r2SCAN+rVV10 run on orthorhombic AmIn2Te4 (space group Cccm) finished: indium 5s occupation number per atom = 1.1, centroid of the occupied In 5s PDOS (E_F = 0) = -6.53 eV, indium 5p occupation number per atom = 1.7, americium 6d occupation number per atom = 1.5, americium 5f occupation number per atom = 6.9, centroid of the occupied Am 5f PDOS (E_F = 0) = -0.21 eV
HSE06 run on orthorhombic Pd5BaGe3 (space group Cmcm) finished: calculated VBM–CBM gap = 0.00 eV
HSE06 run on monoclinic GaInZnSe2S2 (space group C2) finished: calculated VBM–CBM gap = 2.51 eV
r2SCAN run on tetragonal RaZnCm2S5 (space group I4/mcm) finished: ⟨q_Bader⟩(Ra) = 1.55 e, ⟨q_Bader⟩(Zn) = 0.93 e, ⟨q_Bader⟩(Cm) = 1.86 e, ⟨q_Bader⟩(S) = -1.24 e
r2SCAN run on trigonal Cu2Ir (space group P-3m1) finished: interband imaginary permittivity ε″ at 3 eV = 13, interband imaginary permittivity ε″ at 5 eV = 5.9
r2SCAN run on orthorhombic Mn4Hf3P4 (space group Immm) finished: EFG tensor eigenvalue V_zz for Mn = -0.87 ×10²¹ V/m², asymmetry parameter η of the Mn EFG tensor = 0.57, magnitude of the Mn quadrupole coupling constant = 6.94 MHz, maximum manganese nuclear quadrupole resonance (NQR) frequency = 1.97 MHz
r2SCAN+U run on trigonal NpTlNaBr6 (space group P-31c) finished: m(Np) = 2.99 μ_B
r2SCAN run on hexagonal Rh6SrSb4 (space group P-6m2) finished: L* = 78, CIE 1976 a* coordinate = -5, b* = 6, chroma (C*_ab) = 7
r2SCAN+rVV10 run on Na3PaSn2Te6 (space group C2/m) finished: density-of-states mass of conduction electrons = 22 m₀, electron effective density of states (Nc) at 300 K = 2.7e+21 cm⁻³, energy separation to the next conduction band = 0.06 eV, hole eff. mass = 0.59 m₀, hole density-of-states effective mass = 1.6 m₀, effective DOS N_v (T = 300 K) = 5.3e+19 cm⁻³
r2SCAN+U run on CuRh3O6 (space group R3) finished: net spin moment = 0.20 μB per atom
r2SCAN shifted to the HSE06 gap run on orthorhombic HoSeO3Cl (space group Pnma) finished: n_∞ = 1.79, ε_∞ = 3.20, refractive index n (λ = 589 nm) = 1.82, zero-frequency electronic birefringence Δn(0) = 0.093, optical birefringence at 589 nm = 0.101, V-number = 42
r2SCAN run on Sc6SbS5 (space group C2/m) finished: interband imaginary permittivity ε″ at 3 eV = 6.7, interband imaginary permittivity ε″ at 5 eV = 5.2
r2SCAN run on orthorhombic Ir2La3Ca (space group Ibam) finished: C_abs/V of a small sphere in water (400–700 nm) = 18 μm²/μm³, C_abs/V of a small sphere in water (700–1350 nm) = 7.1 μm²/μm³
r2SCAN run on La3Ni8Ag (space group R3m) finished: unscreened plasma energy of the conduction electrons = 1.89 eV, smallest principal Drude plasma energy ħω_p = 1.74 eV, lowest volume plasmon energy E_p = 11.44 eV, solar absorptance α_s (opaque) = 41 %, light transmittance τ_v of a 10 nm layer = 20 %, hyperbolic window width = 0.00 eV
r2SCAN run on orthorhombic Sc2BeCeN4 (space group Cmcm) finished: magnitude of the Sc quadrupole coupling constant = 2.34 MHz, maximum scandium nuclear quadrupole resonance (NQR) frequency = 0.500 MHz
r2SCAN run on tetragonal Zn12Sc (space group I4/mmm) finished: mean imaginary part of the interband dielectric function from 800 to 2500 nm = 44
r2SCAN run on Ba2AgIn3Ge4 (space group P-4m2) finished: EFG tensor eigenvalue V_zz for Ba = -2.16 ×10²¹ V/m², asymmetry parameter η of the Ba EFG tensor = 0.44, magnitude of the Ba quadrupole coupling constant = 12.3 MHz, maximum barium nuclear quadrupole resonance (NQR) frequency = 6.35 MHz, EFG tensor eigenvalue V_zz for Ag = -1.60 ×10²¹ V/m², asymmetry parameter η of the Ag EFG tensor = 0.00
r2SCAN run on RaPa2N4 (space group Fd-3m) finished: energy separation between the two highest valence bands = 0.00 eV
r2SCAN+rVV10 run on monoclinic BiGa2Sr (space group P2_1/m) finished: ε_1 at 633 nm = 0.08, imaginary part of the dielectric function at 633 nm = 22
r2SCAN run on Pd8Sn2As (space group P4/mmm) finished: average Bader volume per Pd atom = 16.4 Å^3, average Bader volume per Sn atom = 15.7 Å^3, average Bader volume per As atom = 14.5 Å^3
r2SCAN+U run on trigonal AlNiAgF6 (space group P-31c) finished: opposite-spin valence band edge below the VBM = 0.03 eV, width of the fully spin-polarized energy window above the CBM = 0.07 eV
r2SCAN+rVV10 run on orthorhombic CdTl2GeO4 (space group Pmn2_1) finished: minimum germanium–oxygen bond distance d_min = 1.76 angstrom, minimum cadmium–oxygen bond distance d_min = 2.18 angstrom, minimum thallium–oxygen bond distance d_min = 2.43 angstrom
r2SCAN run on Hf4C2BiTe (space group P-6m2) finished: calculated VBM–CBM gap = 0.00 eV
r2SCAN run on rhombohedral Co4VGe2 (space group R-3m) finished: ⟨q_Bader⟩(V) = 1.06 e, ⟨q_Bader⟩(Co) = -0.20 e, ⟨q_Bader⟩(Ge) = -0.14 e